Task: estimate the r²SCAN result for Sr3BiO6 (strontium bismuth oxide) [R-3, No. 148].
Answer: strontium 4d density of states at the Fermi energy per eV per strontium atom 0.063, bismuth 6s density of states at the Fermi energy per eV per bismuth atom 0.001, bismuth 6p density of states at the Fermi energy per eV per bismuth atom 0.003 and oxygen 2p density of states at the Fermi energy per eV per oxygen atom 1.11